SrZn, (001) surface slab, ~12 Å thick, outermost Zn replaced by Cd; PBEsol; average nearest-neighbour interatomic distance 2.962 Å; separation of the outermost nuclei along the surface normal 10.80 Å; separation between a replacement atom and the closest atom in the rest of the thin film 2.699 Å
CoO8Cl2 (R-3), sheet, 1 layer; r²SCAN+rVV10; average nearest-neighbour interatomic distance 1.499 Å; separation of the outermost nuclei along the surface normal 6.302 Å; cell parameter a 4.748 Å
(101)-oriented tetragonal SrSc$_{2}$In$_{3}$ surface (P4/mmm, tetragonal), film thickness 13.8 Å; r²SCAN; average nearest-neighbour interatomic distance 3.094 Å; slab thickness d between the centres of the outermost atoms 12.26 Å; closest atom–atom distance 2.922 Å
(110)-oriented tetragonal AuZn$_{2}$Ga surface (P4/mmm, tetragonal), film thickness 9.8 Å; r²SCAN; average nearest-neighbour interatomic distance 2.576 Å; slab thickness d between the centres of the outermost atoms 7.710 Å; closest atom–atom distance 2.548 Å
(100)-oriented tetragonal ZnAl surface (P4/nmm, tetragonal), film thickness 9.8 Å; r²SCAN; average nearest-neighbour interatomic distance 2.681 Å; slab thickness d between the centres of the outermost atoms 8.381 Å; closest atom–atom distance 2.622 Å
(010)-oriented orthorhombic TaMn$_{2}$B$_{4}$ surface (Immm, orthorhombic), film thickness 7.8 Å; PBEsol; average nearest-neighbour interatomic distance 1.949 Å; slab thickness d between the centres of the outermost atoms 6.234 Å; closest atom–atom distance 1.751 Å
(11$\bar{2}$0)-oriented rhombohedral Co$_{5}$Cu$_{2}$ surface (R$\bar{3}$m, rhombohedral), film thickness 6.2 Å; r²SCAN; average nearest-neighbour interatomic distance 2.370 Å; slab thickness d between the centres of the outermost atoms 4.896 Å; closest atom–atom distance 2.323 Å
Y2PdAg (P4/mmm), (110) surface, 5.0 Å film; r²SCAN; average nearest-neighbour interatomic distance 2.828 Å; slab thickness d between the centres of the outermost atoms 2.586 Å; closest atom–atom distance 2.789 Å
(100)-oriented triclinic Ag$_{3}$Zn$_{4}$Al$_{4}$ surface (P$\bar{1}$, triclinic), film thickness 14.1 Å; r²SCAN; average nearest-neighbour interatomic distance 2.656 Å; slab thickness d between the centres of the outermost atoms 12.92 Å; closest atom–atom distance 2.585 Å
(100)-oriented monoclinic Cu$_{2}$InAlS$_{2}$Se$_{2}$ surface (C2, monoclinic), film thickness 13.8 Å; HSE06; average nearest-neighbour interatomic distance 2.343 Å; slab thickness d between the centres of the outermost atoms 13.94 Å; closest atom–atom distance 2.210 Å
AcZnAsO (P4/nmm), (100) surface, 6.2 Å film; HSE06; average nearest-neighbour interatomic distance 2.415 Å; slab thickness d between the centres of the outermost atoms 4.479 Å; closest atom–atom distance 2.339 Å
(10$\bar{1}$0)-oriented trigonal RbKNaSb surface (P$\bar{3}$m1, trigonal), film thickness 9.7 Å; r²SCAN; average nearest-neighbour interatomic distance 3.178 Å; slab thickness d between the centres of the outermost atoms 9.221 Å; closest atom–atom distance 2.836 Å
(10$\bar{1}$0)-oriented trigonal Ni$_{2}$Zn$_{2}$Ge surface (P$\bar{3}$m1, trigonal), film thickness 10.2 Å; r²SCAN; average nearest-neighbour interatomic distance 2.378 Å; slab thickness d between the centres of the outermost atoms 8.906 Å; closest atom–atom distance 2.257 Å
(010)-oriented monoclinic Bi$_{3}$SeS$_{3}$ surface (P2$_{1}$/m, monoclinic), film thickness 9.6 Å; PBEsol; average nearest-neighbour interatomic distance 2.633 Å; slab thickness d between the centres of the outermost atoms 7.955 Å; closest atom–atom distance 2.499 Å
(110)-oriented chalcopyrite GaAlAs$_{2}$ surface, film thickness 6.0 Å; HSE06; average nearest-neighbour interatomic distance 2.442 Å; slab thickness d between the centres of the outermost atoms 4.473 Å; closest atom–atom distance 2.427 Å
In2ZrF6 (C2/m), (010) surface, 11.6 Å film; HSE06; average nearest-neighbour interatomic distance 2.112 Å; slab thickness d between the centres of the outermost atoms 10.25 Å; closest atom–atom distance 1.944 Å
(11$\bar{2}$0)-oriented trigonal TaNb$_{2}$VN$_{4}$ surface (P3m1, trigonal), film thickness 4.3 Å; PBEsol; average nearest-neighbour interatomic distance 2.041 Å; slab thickness d between the centres of the outermost atoms 2.780 Å; closest atom–atom distance 1.937 Å
(010)-oriented monoclinic Ag$_{3}$Al$_{5}$ surface (Cm, monoclinic), film thickness 7.3 Å; r²SCAN; average nearest-neighbour interatomic distance 2.684 Å; slab thickness d between the centres of the outermost atoms 5.910 Å; closest atom–atom distance 2.648 Å
(11$\bar{2}$0)-oriented rhombohedral K$_{5}$AuP$_{2}$ surface (R$\bar{3}$m, rhombohedral), film thickness 5.6 Å; PBEsol; average nearest-neighbour interatomic distance 2.836 Å; slab thickness d between the centres of the outermost atoms 3.464 Å; closest atom–atom distance 2.364 Å
(100)-oriented monoclinic RbAgO$_{2}$ surface (C2/c, monoclinic), film thickness 6.5 Å; HSE06; average nearest-neighbour interatomic distance 2.212 Å; slab thickness d between the centres of the outermost atoms 4.676 Å; closest atom–atom distance 1.981 Å
(100)-oriented tetragonal Sc$_{2}$PdSi$_{2}$ surface (P4/mbm, tetragonal), film thickness 12.6 Å; r²SCAN; average nearest-neighbour interatomic distance 2.564 Å; slab thickness d between the centres of the outermost atoms 11.61 Å; closest atom–atom distance 2.412 Å
(100)-oriented tetragonal RuCo$_{2}$Cu surface (I$\bar{4}$m2, tetragonal), film thickness 5.3 Å; r²SCAN; average nearest-neighbour interatomic distance 2.527 Å; slab thickness d between the centres of the outermost atoms 3.615 Å; closest atom–atom distance 2.519 Å
La$_{2}$PtPd, (11$\bar{2}$0) surface slab, around 8 Å thick, {110} surface in the parent cubic setting, substitutional Lu on the outermost La sites; PBEsol; average nearest-neighbour interatomic distance 2.746 Å; separation of the outermost nuclei along the surface normal 6.333 Å; separation between a replacement atom and the closest atom in the rest of the thin film 2.685 Å
(001)-oriented tetragonal ScPd$_{4}$As$_{2}$ surface (P4$_{2}$/mnm, tetragonal), film thickness 6.0 Å; r²SCAN; average nearest-neighbour interatomic distance 2.514 Å; slab thickness d between the centres of the outermost atoms 4.119 Å; closest atom–atom distance 2.461 Å
(100)-oriented tetragonal CsK$_{2}$OsO$_{4}$ surface (I$\bar{4}$m2, tetragonal), film thickness 6.4 Å; r²SCAN; average nearest-neighbour interatomic distance 2.169 Å; slab thickness d between the centres of the outermost atoms 4.637 Å; closest atom–atom distance 1.803 Å
triclinic calcium carbonate (CaCO$_{3}$) (P$\bar{1}$, triclinic), (001)-oriented surface, film thickness 18.7 Å; HSE06; average nearest-neighbour interatomic distance 1.487 Å; slab thickness d between the centres of the outermost atoms 16.82 Å; closest atom–atom distance 1.270 Å
monoclinic CdHgTe$_{2}$ (P2$_{1}$/c, monoclinic), nanosheet, 1L; rVV10; average nearest-neighbour interatomic distance 2.756 Å; separation of the outermost nuclei along the surface normal 3.985 Å; cell parameter a 6.388 Å
rhombohedral GST124 (GeSb$_{2}$Te$_{4}$) (R$\bar{3}$m, rhombohedral), (10$\bar{1}$1)-oriented surface, film thickness 7.3 Å; PBEsol; average nearest-neighbour interatomic distance 2.819 Å; slab thickness d between the centres of the outermost atoms 7.389 Å; closest atom–atom distance 2.709 Å
(010)-oriented monoclinic LaRuSi$_{2}$ surface (P2$_{1}$/m, monoclinic), film thickness 4.1 Å; r²SCAN; average nearest-neighbour interatomic distance 2.499 Å; slab thickness d between the centres of the outermost atoms 2.759 Å; closest atom–atom distance 2.247 Å
(100)-oriented monoclinic ZnSb$_{2}$ surface (P2$_{1}$/c, monoclinic), film thickness 9.8 Å; HSE06; average nearest-neighbour interatomic distance 2.641 Å; slab thickness d between the centres of the outermost atoms 8.212 Å; closest atom–atom distance 2.625 Å
(100)-oriented orthorhombic RaAg$_{2}$SnSe$_{4}$ surface (I222, orthorhombic), film thickness 10.5 Å; HSE06; average nearest-neighbour interatomic distance 2.692 Å; slab thickness d between the centres of the outermost atoms 10.16 Å; closest atom–atom distance 2.532 Å
(100)-oriented orthorhombic ZrMoGe surface (Pnma, orthorhombic), film thickness 10.5 Å; r²SCAN; average nearest-neighbour interatomic distance 2.617 Å; slab thickness d between the centres of the outermost atoms 9.354 Å; closest atom–atom distance 2.472 Å